Calculated properties

Calculations on an O atom (neighbours Ga at 1.89 Å (which has 5 O), Zn at 1.97 Å (4 O), In at 2.04 Å (5 O)) in a-InGaZnO4 at a low density of 4.75 g/cm³ (pristine structure from quench run 7, 1 eV line broadening, absolute energy scale set by the measured peak of ZnO) with r2SCAN with a full core hole (remark: such values missed their lab check; a learned potential made the glass) yield a X-ray absorption onset E_onset at the O K edge (0.25 Mb criterion) of 531.68 eV, an O K-edge XAS centroid (528–548 eV) of 538.98 eV, an E_peak (O K-edge XAS, peak 1 of 4) of 533.6 eV, a position of the 2nd of 4 oxygen K-edge absorption peaks of 539.2 eV, an O K-edge XANES peak position (peak 3 of 4) of 542.5 eV and a X-ray absorption peak energy E_p (O K edge, 4th of 4 peaks) of 544.8 eV.

Calculations on an O atom (of a hydroxyl; neighbours Ga at 2.19 Å (which has 6 O), In at 2.25 Å (5 O), In at 2.31 Å (6 O); H at 0.971 Å; 0.97 Å from the defect) at interstitial H (charge +1; as a hydroxyl; nearest metals Ga at 2.5 Å, In at 2.6 Å, Ga at 2.6 Å, In at 2.6 Å and Ga at 2.7 Å) in amorphous ternary oxide containing indium and gallium in a mole ratio of 1 to 5 (convolved with a 1 eV broadening function, energies calibrated on the observed peak of ZnO) with r2SCAN with a full core hole (remark: such values missed their lab check; a learned potential made the glass) yield a X-ray absorption onset E_onset at the O K edge (0.25 Mb criterion) of 533.36 eV, an O K-edge XAS centroid (528–548 eV) of 539.08 eV, an E_peak (O K-edge XAS, peak 1 of 4) of 535.7 eV, a position of the 2nd of 4 oxygen K-edge absorption peaks of 538.8 eV, an O K-edge XANES peak position (peak 3 of 4) of 542.2 eV and a X-ray absorption peak energy E_p (O K edge, 4th of 4 peaks) of 546.4 eV.

With LAK with a full core hole on r2SCAN geometries, we obtain for an O atom (neighbours Ga at 1.89 Å (which has 5 O), Ga at 1.91 Å (5 O), Zn at 2.09 Å (4 O), Zn at 2.32 Å (5 O); 3.71 Å from the defect) at an O vacancy (charge +2; the missing O was bonded to 1 Ga and 3 Zn; nearest metals Ga at 2.1 Å, Zn at 2.7 Å, Zn at 2.8 Å, Zn at 2.9 Å and Ga at 3.2 Å) in amorphous ternary oxide containing gallium and zinc in a mole ratio of 1 to 1 (convolved with a 1 eV broadening function, energies calibrated on the observed peak of ZnO) (remark: such values missed their lab check; a learned potential made the glass; includes a lasting rearrangement of the glass) a X-ray absorption onset E_onset at the O K edge (0.25 Mb criterion) of 532.33 eV, an O K-edge XAS centroid (528–548 eV) of 538.44 eV, an E_peak (O K-edge XAS, peak 1 of 2) of 534.6 eV and a position of the 2nd of 2 oxygen K-edge absorption peaks of 539.9 eV.

Calculations on an O atom (neighbours In at 2.08 Å (which has 5 O), In at 2.23 Å (6 O), In at 2.24 Å (5 O), In at 2.28 Å (6 O)) in amorphous ternary oxide containing indium and zinc in a mole ratio of 2 to 1 (pristine structure from quench run 3, 1 eV line broadening, absolute energy scale set by the measured peak of ZnO) with r2SCAN with a full core hole (remark: such values missed their lab check; a learned potential made the glass) yield a X-ray absorption onset E_onset at the O K edge (0.25 Mb criterion) of 531.34 eV, an O K-edge XAS centroid (528–548 eV) of 538.46 eV, an E_peak (O K-edge XAS, peak 1 of 3) of 533.1 eV, a position of the 2nd of 3 oxygen K-edge absorption peaks of 540.6 eV and an O K-edge XANES peak position (peak 3 of 3) of 544.5 eV.

Calculations on an O atom (neighbours Ga at 2.11 Å (which has 5 O), In at 2.18 Å (6 O), In at 2.18 Å (6 O), In at 2.31 Å (5 O)) in amorphous ternary oxide containing indium and gallium in a mole ratio of 1 to 2 (pristine structure from quench run 2, 1 eV line broadening, absolute energy scale set by the measured peak of ZnO) with LAK with a full core hole on r2SCAN geometries (remark: such values missed their lab check; a learned potential made the glass) yield a X-ray absorption onset E_onset at the O K edge (0.25 Mb criterion) of 531.33 eV, an O K-edge XAS centroid (528–548 eV) of 538.08 eV, an E_peak (O K-edge XAS, peak 1 of 3) of 533.6 eV, a position of the 2nd of 3 oxygen K-edge absorption peaks of 538.4 eV and an O K-edge XANES peak position (peak 3 of 3) of 545.8 eV.

With r2SCAN with a full core hole, we obtain for an O atom (neighbours Ga at 1.93 Å (which has 4 O), Zn at 1.97 Å (4 O), Ga at 2.01 Å (5 O), Zn at 2.19 Å (5 O)) in amorphous InGaZnO_x (In/Ga/Zn molar ratio 2/1/3) (pristine structure from quench run 2, 1 eV line broadening, absolute energy scale set by the measured peak of ZnO) (remark: such values missed their lab check; a learned potential made the glass) a X-ray absorption onset E_onset at the O K edge (0.25 Mb criterion) of 532.78 eV, an O K-edge XAS centroid (528–548 eV) of 538.61 eV, an E_peak (O K-edge XAS, peak 1 of 2) of 534.8 eV and a position of the 2nd of 2 oxygen K-edge absorption peaks of 539.5 eV.

Calculations on an O atom (neighbours In at 2.05 Å (which has 6 O), In at 2.12 Å (6 O), In at 2.15 Å (6 O), In at 2.53 Å (6 O)) in amorphous InGaZnO_x (In/Ga/Zn molar ratio 3/1/1) (pristine structure from quench run 7, 1 eV line broadening, absolute energy scale set by the measured peak of ZnO) with LAK with a full core hole on r2SCAN geometries (remark: such values missed their lab check; a learned potential made the glass) yield a X-ray absorption onset E_onset at the O K edge (0.25 Mb criterion) of 531.75 eV, an O K-edge XAS centroid (528–548 eV) of 538.47 eV, an E_peak (O K-edge XAS, peak 1 of 2) of 533.4 eV and a position of the 2nd of 2 oxygen K-edge absorption peaks of 539.4 eV.

Calculations on an O atom (of a hydroxyl; neighbours In at 2.15 Å (which has 6 O), In at 2.16 Å (5 O); H at 1.005 Å; 1.01 Å from the defect) at interstitial H (charge +1; as a hydroxyl; nearest metals Zn at 2.2 Å, In at 2.5 Å, In at 2.7 Å, Zn at 2.8 Å and Zn at 2.9 Å) in amorphous ternary oxide containing indium and zinc in a mole ratio of 1 to 2 (convolved with a 1 eV broadening function, energies calibrated on the observed peak of ZnO) with LAK with a full core hole on r2SCAN geometries (remark: such values missed their lab check; a learned potential made the glass) yield a X-ray absorption onset E_onset at the O K edge (0.25 Mb criterion) of 532.93 eV, an O K-edge XAS centroid (528–548 eV) of 539.44 eV, an E_peak (O K-edge XAS, peak 1 of 2) of 536.0 eV and a position of the 2nd of 2 oxygen K-edge absorption peaks of 539.2 eV.

Calculations on an O atom (neighbours In at 2.14 Å (which has 6 O), In at 2.21 Å (5 O), In at 2.27 Å (5 O), In at 2.36 Å (5 O); 1.92 Å from the defect) at an O vacancy (charge +2; the missing O was bonded to 2 In and 1 Zn; nearest metals In at 1.9 Å, Zn at 2.0 Å, In at 2.2 Å, In at 3.0 Å and In at 3.2 Å) in amorphous ternary oxide containing indium and zinc in a mole ratio of 5 to 1 (convolved with a 1 eV broadening function, energies calibrated on the observed peak of ZnO) with LAK with a full core hole on r2SCAN geometries (remark: such values missed their lab check; a learned potential made the glass; the structure isn't a minimum in HSE06) yield a X-ray absorption onset E_onset at the O K edge (0.25 Mb criterion) of 531.44 eV, an O K-edge XAS centroid (528–548 eV) of 537.85 eV, an E_peak (O K-edge XAS, peak 1 of 2) of 533.1 eV and a position of the 2nd of 2 oxygen K-edge absorption peaks of 539.0 eV.

With r2SCAN with half a core hole, we obtain for an O atom (neighbours Ga at 1.79 Å (which has 4 O), In at 2.10 Å (6 O), In at 2.13 Å (6 O)) in amorphous In-Ga oxide (In:Ga = 2:1) (defect-free, quenched sample 3, 1 eV broadening, energy scale calibrated to ZnO's measured peak) (remark: such values missed their lab check; a learned potential made the glass) a X-ray absorption onset E_onset at the O K edge (0.25 Mb criterion) of 532.00 eV, an O K-edge XAS centroid (528–548 eV) of 538.93 eV, an E_peak (O K-edge XAS, peak 1 of 2) of 534.1 eV and a position of the 2nd of 2 oxygen K-edge absorption peaks of 537.7 eV.

With r2SCAN with a full core hole, we obtain for the O atom (of those within 4 Å) whose 1s level changes most at an O vacancy (charge 0) in amorphous InGaZnO_x (In/Ga/Zn molar ratio 5/1/3) (remark: such values missed their lab check; a learned potential made the glass; some sites may ionize in a larger cell; some sites aren't minima in HSE06) a mean O K-edge absorption onset over 21 sites (cross-section threshold 0.25 Mb, 1 eV broadening, calibrated to the measured ZnO peak) of 531.57 eV, a lowest site-resolved O K-edge NEXAFS onset (21 sites, threshold of 0.25 Mb, spectra broadened by 1 eV and calibrated to the experimental peak of ZnO) of 530.71 eV, a photon energy at which the O K-edge absorption cross-section rises to 0.25 Mb (highest of 21 sites, 1 eV broadening, calibrated on the experimental ZnO peak) of 532.50 eV, an O K-edge onset std. dev. (1σ, 21 sites) of 0.43 eV, a site-averaged oxygen K-edge X-ray absorption onset for the 6 atoms bound to 2 indium and 1 gallium (taken at 0.25 Mb after 1 eV broadening and calibration to the experimental peak of ZnO) of 531.70 eV and a site-averaged oxygen K-edge X-ray absorption onset for the 5 atoms bound to 3 indium and 1 zinc (taken at 0.25 Mb after 1 eV broadening and calibration to the experimental peak of ZnO) of 531.07 eV.

With r2SCAN with a full core hole, we obtain for the O atom (of those within 4 Å) whose 1s level changes most at an O vacancy (charge 0) in amorphous ternary oxide containing gallium and zinc in a mole ratio of 1 to 2 (remark: such values missed their lab check; a learned potential made the glass; some sites include a lasting rearrangement of the glass) a mean O K-edge absorption onset over 28 sites (cross-section threshold 0.25 Mb, 1 eV broadening, calibrated to the measured ZnO peak) of 532.08 eV, a lowest site-resolved O K-edge NEXAFS onset (28 sites, threshold of 0.25 Mb, spectra broadened by 1 eV and calibrated to the experimental peak of ZnO) of 531.26 eV, a photon energy at which the O K-edge absorption cross-section rises to 0.25 Mb (highest of 28 sites, 1 eV broadening, calibrated on the experimental ZnO peak) of 533.33 eV, an O K-edge onset std. dev. (1σ, 28 sites) of 0.47 eV, a site-averaged oxygen K-edge X-ray absorption onset for the 6 atoms bound to 2 gallium and 1 zinc (taken at 0.25 Mb after 1 eV broadening and calibration to the experimental peak of ZnO) of 532.45 eV and a site-averaged oxygen K-edge X-ray absorption onset for the 5 atoms bound to 1 gallium and 2 zinc (taken at 0.25 Mb after 1 eV broadening and calibration to the experimental peak of ZnO) of 532.12 eV.